DFT results

## LiCdPO4 (I-4), -0.8% biaxial strain in the (110) plane
GGA-PBE results
lowest q = 0 optical phonon frequency ν_opt (minus sign if imaginary): 130.8 cm^-1
average high-frequency dielectric constant: 2.783
static refractive index n(0) averaged over directions: 1.668